Simulation summary

Within DFT-LDA, Cl2O2Pb2Zn [#12] is found to have a hole mass (harmonic mean over directions) of 1.003 m_e.